Simulation summary

Formula	System	Functional	Remark	Shortest bond from adsorbate Si to surface Si [Å]	Si-H bond length within the adsorbate [Å]	Si-Cl bond length within the adsorbate [Å]
adsorbed SiH$_2$Cl on tetragonal MoSi$_2$(112) (Si termination, Si precoverage 16.9 nm⁻²)	surface cell area 1.24 nm²	rev-vdW-DF2	the surface itself rearranges; the layer rearranges into a lower form than its reference; the layer has a lower arrangement that the search missed	2.34	1.49	2.09